DFT results

## ferroelectric orthorhombic hafnium(IV) oxide, substitutional Ir on the Hf site
DD-RSH-CAM results
closest iridium–oxygen distance, charge state +3: 1.87 angstrom
displacement of Ir from the lattice site in charge state +3: 0.14 angstrom
closest iridium–oxygen distance, charge state +2: 1.82 angstrom
displacement of Ir from the lattice site in charge state +2: 0.33 angstrom
closest iridium–oxygen distance, charge state +1: 1.84 angstrom
displacement of Ir from the lattice site in charge state +1: 0.31 angstrom